Calculated properties

formula  case  functional  remark  ⁷¹Ga QCC (C_Q) [MHz]  asymmetry parameter η of the electric field gradient tensor
a-InGaZnO4  Ga atom (bonded to 4 O; 2.36 Å from the defect) at an O vacancy (charge +2; the missing O was bonded to 3 In and 1 Ga; nearest metals In at 2.2 Å, Ga at 2.4 Å, In at 2.4 Å, In at 2.6 Å and Ga at 3.4 Å)  DFT-r2SCAN  such values missed their lab check; a learned potential made the glass  -21.6  0.82